DFT results

Task: estimate the LDA result for a two-dimensional structure of InGaSe2 (remark: doubtful).
Answer: conduction band minimum below the vacuum level 4.33 eV

Task: estimate the HSE06+D3 result for a two-dimensional structure of CaMgSbI.
Answer: conduction band minimum below the vacuum level 3.48 eV

Q: What does HSE12s give for a two-dimensional structure of ZnSnO3 (remark: doubtful)?
A: The conduction band minimum below the vacuum level is 5.96 eV.

Q: What does r2SCAN give for a two-dimensional structure of Sc2Se3 (two layers, turned 180°, Se over a deeper Se)?
A: The conduction band minimum below the vacuum level is 4.85 eV.

Task: estimate the r2SCAN+rVV10 result for a two-dimensional structure of Te2As2S (two layers, parallel, Te over As).
Answer: conduction band minimum below the vacuum level 3.95 eV

Q: What does rVV10 give for a two-dimensional structure of Ca2In2S5 (two layers, turned 180°, S over S)?
A: The conduction band minimum below the vacuum level is 5.20 eV.

Q: What does rev-vdW-DF2 give for a two-dimensional structure of Sb2SSe2 (two layers, turned 180°, Se over Se)?
A: The conduction band minimum below the vacuum level is 5.09 eV.

Q: What does r2SCAN+D3(BJ) give for a two-dimensional structure of SiS2?
A: The conduction band minimum below the vacuum level is 4.96 eV.